Computed values

Calculations on CsGaCr2O8 (C2/m) with r2SCAN with spin–orbit coupling yield a r2SCAN band gap with spin-orbit coupling of 2.69 eV.